Compound  Space group  Theory  Result
orthorhombic GaNi2Ho6  Immm, #71  r2SCAN meta-GGA  Fermi speed 1.87 10⁵ m/s
monoclinic InGe2P  Cm, #8  r2SCAN meta-GGA  electronic contribution to the dielectric constant 13.03